DFT results

According to PBE+D3(BJ), a free-standing 2D crystal of tetragonal CuSnO2 [P4mm] (1 layer) has a work function φ of 4.88 eV.
At the DFT-LDA level, V2TaNbO8 [Pm] (remark: doubtful) shows an average distance between Ta and its 6 nearest neighbours of 1.968 Å.
At the PBE+D3 level, Ga2TeSe [P3m1] shows a hole effective mass m_h* harmonically averaged over directions of 0.116 mₑ.
According to GGA-PBEsol, a neutral Ge vacancy (next to 3 Ge and 1 Sn) in hexagonal ordered Sn0.25Ge0.75 [P63mc] (32-atom cell, Ge-rich) has a formation energy E_f of 1.66 eV.
At the GGA-PBE level, a (001) film of MnO (about 11 Å thick, with Ni for the outermost Mn) shows a net magnetization of 1.62 μ_B/atom.
At the r²SCAN level, the tetragonal FeMnV2 (110) surface [P4/mmm] (6.0 Å film) (remark: doubtful) shows a work function φ of 4.51 eV.
According to GGA-PBEsol, the (11-20) surface of NiAs-type AlAs [P63/mmc] (3.7 Å film) has an average nearest-neighbor distance ⟨d_NN⟩ of 2.584 Å, a film thickness (nucleus to nucleus) of 2.709 Å and a closest atom–atom distance of 2.584 Å.
At the GGA-PBE level, the trigonal Ga3SbAs2 (11-20) surface [P3m1] (6.3 Å film) shows a surface energy of 0.51 J/m2.